Calculated properties

transition-state theory on RPBE with rev-vdW-DF2's prefactor gives a single Pd adatom on θ-TaN(0001), with a full layer of NH in the places of the next N (remark: the same calculation in r2SCAN+rVV10 missed its lab check on barriers; an idealized termination; only a scale, as the barrier is under 3 kT) a hopping rate per path in the easiest direction at 25 °C of 3.4e+11 s⁻¹, a hopping rate per path in the easiest direction at 100 °C of 4.4e+11 s⁻¹, a hopping rate per path in the easiest direction at 250 °C of 6e+11 s⁻¹ and a hopping rate per path in the easiest direction at 400 °C of 7.1e+11 s⁻¹.
transition-state theory on r2SCAN+rVV10 with rev-vdW-DF2's prefactor gives an isolated Ge adatom on clean β-Mo2N(001) (remark: this method missed its lab check on barriers; the slab's magnetism may be an artefact) a hopping rate per path in the easiest direction at 25 °C of 2.1e-11 s⁻¹, a hopping rate per path in the easiest direction at 100 °C of 1e-06 s⁻¹, a hopping rate per path in the easiest direction at 250 °C of 0.23 s⁻¹ and a hopping rate per path in the easiest direction at 400 °C of 210 s⁻¹.
transition-state theory on PBEsol with r2SCAN+rVV10's prefactor predicts that a single W adatom on Cu(100) with Mg in a quarter of its top layer (remark: not checked against measurements; the adatom is metastable, as it's lower once it enters or rearranges the surface; functionals disagree on its spin; the added element's arrangement is assumed) has a hopping rate per path in the easiest direction at 25 °C of 0.00032 s⁻¹, a hopping rate per path in the easiest direction at 100 °C of 0.52 s⁻¹, a hopping rate per path in the easiest direction at 250 °C of 2400 s⁻¹ and a hopping rate per path in the easiest direction at 400 °C of 250000 s⁻¹.
transition-state theory on rev-vdW-DF2 with r2SCAN+rVV10's prefactor gives a single Pt atom adsorbed on monolayer 1T-SnS2 (remark: the same calculation in r2SCAN+rVV10 missed its lab check on barriers) a hopping rate per path in the easiest direction at 25 °C of 2.8e-16 s⁻¹, a hopping rate per path in the easiest direction at 100 °C of 1.4e-10 s⁻¹, a hopping rate per path in the easiest direction at 250 °C of 0.00042 s⁻¹ and a hopping rate per path in the easiest direction at 400 °C of 1.7 s⁻¹.